DFT results

Formula & System & Theory & Isotropic ¹³C hyperfine coupling constant [MHz] & Axial component b of the carbon-13 hyperfine tensor (A∥ = a + 2b) [MHz] & Atomic spin population (Voronoi partitioning) [electrons] \\
\hline
4H-SiC & Ga dopant on a Si site next to a Sc dopant on a Si site ($\mathrm{Ga_{Si}}$–$\mathrm{Sc_{Si}}$), 4H polytype, charge -1, spin 1/2, on the hexagonal site of Si and the quasi-cubic site of Si, about Cs symmetry, nucleus: C with 2 Si at 1.82 to 1.83 Å, 1 Ga at 2.00 Å and 1 Sc at 2.12 Å, with the most spin & PBEsol on HSE06 geometries & 34.2 & 38.1 & 0.400 \\